DFT results

- HfSTe5TiZr (P1, No. 1): HSE06+D3(BJ) formation energy -1.1 eV/atom
- AlRu7 (Fm-3m, No. 225): optB88-vdW formation energy 0.0 eV/atom
- As4CuTa2 (P-4m2, No. 115): MACE-MPA-0 (machine-learned potential) formation energy -0.1 eV/atom
- CIn2Ti6 (P4/mmm, No. 123): HSE06 (remark: doubtful: it includes the strain energy of another functional's geometry) formation energy -0.4 eV/atom